We ran PBE0-D3(BJ) on r²SCAN+rVV10 geometries on one Cl2 molecule in fluorosilicate glass (SiOF) with 7% F (modelled as Si36F8O68) (at one cell's lowest site, centred 3.03 Å from the nearest atom of the undisturbed glass, closest contact Cl to O 2.97 Å) (remark: not checked against measurements; the glass is a bond-switching model) and found that its incorporation energy E_inc (free-gas reference, negative means bound) is -0.40 eV.
We ran PBE0-D3(BJ)//ωB97X-D3(BJ) on the gas-phase dissociative ionization e⁻ + MoMeF2 → MoF2 + CH3⁺ + 2 e⁻ (remark: not checked against measurements) and found that its thermodynamic threshold energy at 0 K is 12.60 eV.
When gaseous MoCp(CO)3⁺ (cation of: tricarbonyl(cyclopentadienyl)molybdenum) is calculated with ωB97M-V//ωB97X-D3(BJ), the multiplicity of the electronic ground state is 1.
When the fourth transition state in the aqueous cleavage of the Ti-O bond of Ti(OH)3-OTi(OH)3 (a cluster model of TiO2) by H2O2 (keeping its O-O bond) (3 further explicit waters, etchant at 1 mol/L, a path on which the metal first binds the new group; at this point: H transfer) is calculated with B3LYP-D4/C-PCM, the d(Ti–O) for the bond to the leaving group is 1.994 Å and the magnitude of the imaginary vibrational frequency is 672 cm^-1.
We ran HSE06 hybrid DFT on an iron interstitial defect (Fe(i)) in HfZrO4 in Pc (an ordered alloy, in the lowest form on its migration path) (remark: a rival form or path lies close; the supercell may bias an open shell's anisotropy; not checked against measurements) and found that its algebraically smallest eigenvalue of P_ij, the elastic dipole tensor, in the +3 charge state with E_F at the valence-band edge (positive if the crystal expands) is 12.1 eV, its P_2 (principal elastic dipole components ordered P_1 ≤ P_2 ≤ P_3, positive = expansive), q = +3, E_F = E_VBM is 16.1 eV and its largest elastic dipole eigenvalue at charge +3, Fermi energy at the valence-band maximum (positive if the lattice expands) is 36.8 eV.
We ran HISS on interstitial H near the interface of amorphous Al2O3 on amorphous SiO2 (2.5 Å into the amorphous Al2O3 from interface 2, bonded to 1 O at charge +1, bonded to 2 Al at charge -1) (remark: one site in one model; its depth differs with its charge; the same calculation in HSE06 missed its lab check) and found that its effective correlation energy U for defect charge q = 0 is -3.32 eV.
When antipolar Pbca-HfO2 with 3.12% of the host cations replaced by calcium and 1.56% of the oxygen sites left vacant to compensate (clamped to the polar phase's (001) plane at -2% biaxial strain, in its own lowest orientation, one quasi-random Hf31CaO63 cell) is calculated with DFT (PBEsol) (remark: not checked against measurements), the min(a_pc, b_pc, c_pc) is 4.921 Å, the intermediate axis length of the pseudocubic unit cell is 5.128 Å and the length of the longest pseudocubic cell edge is 5.235 Å.
When the gas-phase reaction Al(acac)3 + NH3 → Al(NH2)(acac)2 + Hacac (acac: acetylacetonato) is calculated with transition-state theory on r²SCAN-D4//ωB97M-V (remark: not checked against measurements; the saddle lies below the separated products; the barrier from the reactants' complex may be much higher), the log10 of the pseudo-first-order rate constant in s⁻¹ at 100 Pa of co-reactant and 200 °C is -12.1, the log10 of the pseudo-first-order rate constant in s⁻¹ at 100 Pa of co-reactant and 300 °C is -9.5 and the log10 of the pseudo-first-order rate constant in s⁻¹ at 100 Pa of co-reactant and 400 °C is -7.7.
We ran HSE06 on r²SCAN geometries on a Ga atom (neighbours O at 1.82, 1.84, 1.89 and 1.91 Å; nearest metal Ga at 3.24 Å; 2.31 Å from the defect) at interstitial H (charge +1; as a hydroxyl; nearest metals Ga at 2.2 Å, Ga at 2.3 Å, Ga at 2.6 Å, Ga at 2.8 Å and Ga at 3.4 Å) in a-Ga-Zn-O (cation ratio Ga:Zn = 2:1) (remark: such values missed their lab check; a learned potential made the glass) and found that its ⁷¹Ga C_Q is -20.5 MHz and its quadrupolar asymmetry parameter η_Q is 0.52.
When a C atom (in C11H24HfN3; bonded to 3 H and N; one of 6 alike) of reacted HfCp(NMe2)3 (turned into C11H24HfN3 (with H from the slab, on O)) on ZrO2(-111) (monoclinic, hydroxylated, bridging OH at 4.5 nm⁻²) (coverage 0.75 per nm²) is calculated with r²SCAN ΔSCF on r²SCAN+rVV10 geometries (remark: not checked against measurements; other products may be lower), the C 1s BE shift with respect to C attached to 3 H and one N in the free CpHf(NMe2)3 molecule is -0.56 eV, the initial-state contribution to ΔE_B(C 1s), referenced to the C site with one N and 3 H neighbors in Hf(C5H5)(NMe2)3(g) is 0.63 eV and the core-hole screening contribution to the C 1s BE shift (referenced to C with 3 H and one N as bonded neighbors in HfCp(NMe2)3 vapor) is -1.19 eV.
When the gas-phase ion-pair formation e⁻ + SnMe3Ph → SnMe2Ph⁺ + CH3⁻ + e⁻ is calculated with PBE0-D3(BJ)//ωB97X-D3(BJ) (remark: not checked against measurements), the thermodynamic threshold energy at 0 K is 9.01 eV.
We ran r2SCAN meta-GGA on a substitutional zirconium impurity at the gallium site (Zr(Ga)) in GaN (charge +1, atom: N with 4 Ga at 1.96 to 1.99 Å, 3.1 Å from the defect) and found that its ground-state Bader charge of N is -1.63 e and its N Bader charge variation ΔQ with respect to the perfect lattice is -0.02 e.
When Pd_S in free-standing monolayer penta-PdS2 is calculated with HSE06 hybrid DFT (remark: a hybrid suits the metal reservoir poorly; not checked against measurements), the formation energy when neutral (from fcc Pd and α-S) is 1.83 eV, the neutral defect formation energy (S-rich) is 3.12 eV and the neutral defect formation energy (Pd-rich) is 1.19 eV.
We ran RPBE//r²SCAN+rVV10 on the removal of one surface atom as SiF4(g) on mixed H/F-terminated Si(110), made from the one-H-per-top-Si-atom surface by replacing 7.2 H per nm² with F (1.25 nm² cell) (remark: not checked against measurements; an upper bound) and found that its minimum removal energy over the sites sampled, any ligands coming from the surface is 2.05 eV.
When interstitial Ti in alpha-SnO in P4/nmm is calculated with DD-RSH-CAM (remark: an unsure finite-size correction; a lower state may be missing; this method missed its lab check on levels), the zero-phonon line energy E_ZPL for capture of a hole by the defect with charge +1 is 0.33 eV.
We ran DFT (PBEsol) on Ce-doped t-HfO2 (P42/nmc) at 12.5% of cation sites, with dopants filling successive neighbouring cation planes perpendicular to the polar-phase b axis (stress-free, Hf28Ce4O64 cell) (remark: the same calculation in r2SCAN+rVV10 missed its lab check; functionals disagree widely) and found that its average clamped static dielectric constant is 77.9, its smallest principal component of the clamped static dielectric tensor is 21.4, its intermediate principal static κ at fixed strain is 92.4 and its maximum principal value of the clamped static dielectric tensor (constant strain) is 119.8.